Calculated properties

| crystal | system | method | Eckart tunneling factor at the highest transition state (100 °C) | Eckart tunneling factor at the highest transition state (200 °C) | Eckart tunneling factor at the highest transition state (300 °C) | Eckart tunneling factor at the highest transition state (400 °C) |
|---|---|---|---|---|---|---|
| the gas-phase protolysis AlF2I + HI → AlFI2 + HF | - | ωB97M-V//ωB97X-D3(BJ) | 1 | 1 | 1 | 1 |
| the gas-phase ligand exchange Ir(acac)(cod) + SiH(CH3)3 → IrH(cod) + Si(CH3)3(OC(CH3)(CHC(CH3)(O))) | acac: acetylacetonate, cod: 1,5-cyclooctadiene | ωB97M-V//ωB97X-D3(BJ) | 1 | 1 | 1 | 1 |